Simulation summary

Mg4AuCu2Al (C2/m); PET-OMat-S (machine-learned potential) (remark: doubtful); modulus of rigidity (Hill average) 20.83 GPa; modulus of elasticity (Hill average) 56.51 GPa; Poisson's ratio (Hill) 0.356; longitudinal sound velocity vl (polycrystalline) 4.135 km s⁻¹; vt (polycrystal) 1.952 km s⁻¹; elastic Debye temperature θD 254.2 K